With r²SCAN, we obtain for Sc₁₇TiIr₆O₃₆ [P1] a density of 6.02 g/cm³, an energy above competing phases of 103 meV/atom and a cohesive energy of 6.63 eV/atom.